[RPBE ΔSCF on r2SCAN+rVV10 geometries] clean (010) face of orthorhombic NiSi (Pnma, shortest axis b), surface Ni atom (bonded to 4 Si, and to F of the adsorbate; 0.1 Å above the adsorbate-free surface's top heavy atom) beside intact adsorbed SF4, 0.89 nm⁻² coverage (remark: its lab check passed, but had no case like this; the thin slab distorts; the surface is metastable, as it has a lower form; its calibration, in a metal, may not carry over; at best metastable, as a reacted form is lower): binding energy of the Ni 2p3/2 photoemission line (zero at the Fermi level, calibrated using one measured line) = 852.76 eV